Relaxed structures from a DFT study of the gas-phase ligand exchange Sn(CH3)3Cl + Al(CH3)3 → Sn(CH3)4 + Al(CH3)2Cl

They can include metastable forms and fragments. Learned potentials proposed many of the starting structures.

The reactants' complex (1 Al, 6 C, 1 Cl, 18 H and 1 Sn atoms, singlet), relaxed in ωB97X-D3(BJ):
27
pbc="F F F"
Sn -1.408 -0.505 1.136
C -3.526 -0.563 1.172
H -3.888 -0.675 2.206
H -3.935 0.367 0.753
H -3.891 -1.412 0.577
C -0.522 -2.358 1.632
H -0.915 -2.708 2.599
H 0.569 -2.261 1.695
H -0.774 -3.097 0.859
C -0.613 1.243 2.015
H -0.838 1.244 3.093
H 0.474 1.291 1.873
H -1.074 2.127 1.554
Cl -1.045 -0.276 -1.229
Al 1.313 0.492 -1.482
C 1.078 2.426 -1.194
H 0.785 2.698 -0.167
H 2.024 2.959 -1.404
H 0.321 2.848 -1.877
C 2.176 -0.562 -0.05
H 2.022 -1.647 -0.182
H 1.884 -0.3 0.981
H 3.268 -0.395 -0.106
C 1.58 -0.139 -3.324
H 0.87 0.324 -4.031
H 2.594 0.112 -3.684
H 1.471 -1.234 -3.414
